Calculated properties

Crystal  Symmetry  System  Theory  Average DOS within approximately ±0.4 eV of the Fermi level [states/eV per atom]
tantalum chromium vanadium nitride (Ta2CrV2N5)  P3m1  -  DFT (PBE)  0.279
In2Ga2AsSb3  R3m  Pb substituting for In (site 2 of 2), 1 in 8  r²SCAN+SOC  0.105
hafnium zirconium nitride (Hf3Zr2N5)  R-3m  neutral Zr vacancy (VZr), periodic cell with 30 atoms  r2SCAN meta-GGA  0.252
Ti2CN  P4/mmm  -  vdW-DF2  0.307